DFT-LDA predicts that rutile IrO2 (+2% [001] uniaxial strain, lateral dimensions fixed) has a lowest zone-centre optic mode frequency (negative when imaginary) of 180.4 cm^-1.
DFT (PBEsol) predicts that Tl2AuCuO2 in C2/m has a lowest zone-centre optic mode frequency (negative when imaginary) of 41.60 cm^-1.
DFT (PBEsol) predicts that Zn2SSe in P3m1 ((0001) in-plane biaxial strain of +2%) has a lowest zone-centre optic mode frequency (negative when imaginary) of 63.80 cm^-1 and a direction-averaged optical dielectric constant of 6.643.
DFT (r2SCAN) predicts that Th2Ge in I4/mcm has a lowest zone-centre optic mode frequency (negative when imaginary) of 50.13 cm^-1.
DFT (PBEsol) predicts that Ga2InN3 in I-4m2 ((001) in-plane biaxial strain of +1%) has a lowest zone-centre optic mode frequency (negative when imaginary) of 123.9 cm^-1.
DFT (PBEsol) predicts that β-Sn in I41/amd (-2% biaxial strain in the (001) plane) has a lowest zone-centre optic mode frequency (negative when imaginary) of 47.85 cm^-1.
MACE-MPA-0 (machine-learned potential) predicts that MgZn4O5 in I-4 has a lowest zone-centre optic mode frequency (negative when imaginary) of 126.8 cm^-1.
PET-OMat-S (machine-learned potential) predicts that CrTa2CN2 in P-6m2 has a lowest zone-centre optic mode frequency (negative when imaginary) of 111.5 cm^-1.
DFT (PBE) predicts that GeSi2 in I-4m2 (uniaxial strain ε = +1% along [001]) has a lowest zone-centre optic mode frequency (negative when imaginary) of 98.74 cm^-1.
GFN1-xTB (tight binding) predicts that Pt3NbS6Se2 in P2/m has a lowest zone-centre optic mode frequency (negative when imaginary) of -106.1 cm^-1.
DFT (r2SCAN) predicts that an atomically thin sheet of WSeTe has a lowest zone-centre optic mode frequency (negative when imaginary) of 140.4 cm^-1.
CHGNet 0.3.0 (machine-learned potential) predicts that Cr4AlCuS8 in F-43m ((001) in-plane biaxial strain of -1.5%) has a lowest zone-centre optic mode frequency (negative when imaginary) of 83.94 cm^-1.
SevenNet-0 (machine-learned potential) predicts that HfTe in P-6m2 has a lowest zone-centre optic mode frequency (negative when imaginary) of 136.3 cm^-1.
WC predicts that Sr2HfSnO6 in I4/m (+2% uniaxial strain along [110]) has a lowest zone-centre optic mode frequency (negative when imaginary) of -88.88 cm^-1.
DFT (PBE) gives AlGaIn2O6 in P-6m2 ((0001) in-plane biaxial strain of -4.5%) a lowest zone-centre optic mode frequency (negative when imaginary) of 83.54 cm^-1, a direction-averaged optical dielectric constant of 4.119, a zero-frequency electronic refractive index (directional average) of 2.030 and a birefringence n_∥ − n_⊥ relative to the optic axis of -0.003.
PET-OMAD-S (machine-learned potential) gives HfTi2TaN4 in P3m1 a lowest zone-centre optic mode frequency (negative when imaginary) of 49.88 cm^-1.